Mn2 O7 Sc2 in #227, yttrium dopant on a scandium site (Y_Sc), 1 out of 8
functional: r²SCAN+rVV10
ΔE_sub: -0.39 eV

In2 Mg1 Ru1 in #63, silver dopant on a ruthenium site (Ag_Ru), 1 out of 6
functional: HSE
ΔE_sub: 0.29 eV